Computed values

formula	system	method	remark	result
extra O atom at an interstitial site near the amorphous HfO$_{2}$/amorphous In$_{3}$GaZn$_{2}$O$_{8}$ interface	at a depth of 5.9 Å in amorphous HfO$_{2}$ from interface 1, bonded to 2 Hf + 1 O for q = +2 and to 3 Hf for q = -2	DFT-HSE06	one site in one model; a metastable level; includes a wider rearrangement of the stack; the defect moves or rebonds away from this site; not converged with the cell's size; this method missed its lab check	transition level above valence band of amorphous In3GaZn2O8 (-1/-2) 1.17 eV; transition level below conduction band of amorphous In3GaZn2O8 (-1/-2) 1.09 eV; transition level above valence band of amorphous HfO2 (-1/-2) 1.64 eV; transition level below conduction band of amorphous HfO2 (-1/-2) 3.91 eV
an O vacancy with added H near the interface of amorphous Al2O3 on amorphous In3GaZn2O8	5.2 Å into the amorphous Al2O3 from interface 1	TASK	one site in one model; the passivant doesn't stay bonded at the defect; includes a wider rearrangement of the stack; the same calculation in HSE06 missed its lab check	transition level above valence band of amorphous In3GaZn2O8 (+3/+1) 1.83 eV